formula  symmetry  method  net moment [μB/atom]
CoNi<sub>14</sub>Pt  Amm2, orthorhombic  r²SCAN  0.80